Ga₂S₂Te [I4₁md, no. 109], gallium-site tantalum (Ta_Ga), 1 in 16
functional: HSE
theoretical HOMO-LUMO gap: 1.377 eV
total spin moment m_s of the cell: 2 μB
maximum site-projected spin moment: 1.060 μB

SnPb₂S₂Te [P-3m1, no. 164], (10-10) surface, 14.8 Å film
functional: r²SCAN
electron affinity χ: 3.99 eV

tetragonal YOCl [P4/nmm, no. 129], (100) surface, 7.7 Å film
functional: r²SCAN
mean nearest-neighbour distance: 2.415 Å
vertical distance between the film's topmost and bottommost nuclei: 6.673 Å
shortest interatomic distance: 2.188 Å

ZnCo₃ [P-6m2, no. 187], (11-20) surface, 3.8 Å film
functional: HSE
remark: doubtful: it includes the strain energy of another functional's geometry
surface energy per unit area: 1.49 J/m2

InIrCa₂N [P4/mmm, no. 123], nitrogen-site carbon (C_N), 1 in 6
functional: SevenNet-0 (machine-learned potential)
energy of substitution: 0.94 eV

OsRb₂F₂Br₄ [C2/m, no. 12], osmium-site gallium (Ga_Os), 1 in 4
functional: r2SCAN+D3(BJ)-ATM
theoretical widest DOS gap near the Fermi level E_F: 0.773 eV
theoretical HOMO-LUMO gap: 0.000 eV

Sn₂In₆Mg [P-3m1, no. 164], (10-11) surface, 8.2 Å film
functional: HSE
E_vac − E_F: 3.94 eV

BiSnAuPd [P3m1, no. 156], neutral palladium on the gold site (Pd_Au), 36-atom cell, from the pure elements
functional: r²SCAN
defect formation enthalpy ΔH_f: -0.51 eV

Au4MgIn7 [Fd-3m], far pair
functional: optB88-vdW
density of electronic states g(E) within roughly 0.4 eV on either side of the Fermi level: 0.344 states/eV per atom

PtIrMg₄Si₂ [P-6m2, no. 187], neutral vacant platinum site (Va_Pt), 32-atom cell
functional: r²SCAN
average outward displacement of the defect's nearest neighbors: -0.004 Å
maximum host-atom displacement: 0.032 Å

BiRhSe [P2₁3, no. 198], rhodium-site ruthenium (Ru_Rh), 1 in 8
functional: GGA-PBEsol
remark: doubtful
energy of substitution: 0.97 eV

Sn₂Zr₂S₇Se [Pm, no. 6]
functional: PET-MAD-S 1.6+D3(BJ) (machine-learned potential)
Hill-averaged shear modulus G_H: 20.17 GPa
VRH-averaged elastic modulus E: 50.53 GPa
isotropic Poisson ratio (VRH): 0.253

Co₅V [Cmmm, no. 65], (100) surface, 8.7 Å film
functional: GGA-PBEsol
remark: doubtful
surface energy per unit area: 3.14 J/m2

Fe₂LuSi₂ [I4/mmm, no. 139], (100) surface, 3.9 Å film
functional: HSE
remark: doubtful: it includes the strain energy of another functional's geometry
surface energy per unit area: 1.21 J/m2

V₃B₂ [P4/mbm, no. 127], (101) surface, 7.9 Å film
functional: r²SCAN
theoretical VBM–CBM gap: 0.00 eV
experiment: bulk V3B2 (P4/mbm): band gap 0 eV (metallic, no gap)

PtHf₆Se₂ [P31m, no. 157], selenium-site iodine (I_Se), 1 in 12
functional: r²SCAN
density of electronic states g(E) within roughly 0.4 eV on either side of the Fermi level: 0.541 states/eV per atom

ZnPtSr₂ [P2₁/m, no. 11], (100) surface, 17.3 Å film
functional: HSE
E_vac − E_F: 2.93 eV

PdLaGeN [P4/nmm, no. 129]
functional: rMS-RPBEl
density of electronic states g(E) within roughly 0.4 eV on either side of the Fermi level: 0.369 states/eV per atom

Al₃PtTi₂ [Cmmm, no. 65], neutral vacant aluminum site (Va_Al) (next to 4 Al, 4 Pt and 4 Ti), 36-atom cell, from the pure elements
functional: AM05
remark: doubtful: it includes the strain energy of another functional's geometry
defect formation enthalpy ΔH_f: 2.38 eV

AlCoTi [P6₃/mmc, no. 194], (10-10) surface, 10.8 Å film
functional: SG4
E_vac − E_F: 3.34 eV

ThOI2 [R3m], sheet, 1 layer
functional: rVV10
VBM depth below vacuum: 5.90 eV

Ti2Si3 [Fmmm]
functional: HSE
density of electronic states g(E) within roughly 0.4 eV on either side of the Fermi level: 0.241 states/eV per atom

PtLaCaSi [Pm, no. 6]
functional: AM05
remark: doubtful: it includes the strain energy of another functional's geometry
formation energy from the elements: -0.81 eV/atom

AlRh₂Mo [P4/mmm, no. 123], (110) surface, 7.9 Å film
functional: HSE
density of electronic states g(E) within roughly 0.2 eV on either side of the Fermi level: 0.474 states/eV per atom